Computed values

formula & symmetry & system & functional & remark & top optical phonon [cm⁻¹] \\
\hline
rhombohedral Au₃Cd₂Si & R-3m & on the lattice of Cd2Ni3Si & r2SCAN meta-GGA & without LO-TO splitting & 595 \\